Computed values

| crystal | system | functional | remark | E(q) − [E(q+1) + E(q−1)]/2 (positive means charge state q is never stable) [eV] |
|---|---|---|---|---|
| amorphous InGaZnO4 of low density (5.24 g/cm³) | O vacancy holding one H (charge 0; as H on metal; the missing O was bonded to 1 Ga and 2 Zn; nearest metals Ga at 1.8 Å, Zn at 1.9 Å, Zn at 2.1 Å, Zn at 2.8 Å and Zn at 3.8 Å) | HSE | not checked against measurements; a learned potential made the glass; it may ionize in a larger cell | 0.79 |
| amorphous Ga2O3 | O vacancy (charge +1; the missing O was bonded to 3 Ga; nearest metals Ga at 1.6 Å, Ga at 1.9 Å, Ga at 2.3 Å, Ga at 3.0 Å and Ga at 3.7 Å) | HSE | not checked against measurements; a learned potential made the glass | 0.27 |
| a-GaZnO (Ga:Zn = 1:1) | O vacancy (charge +1; the missing O was bonded to 2 Ga and 1 Zn; nearest metals Ga at 1.5 Å, Ga at 2.0 Å, Zn at 2.1 Å, Ga at 3.3 Å and Ga at 3.4 Å) | HSE | not checked against measurements; a learned potential made the glass | 0.17 |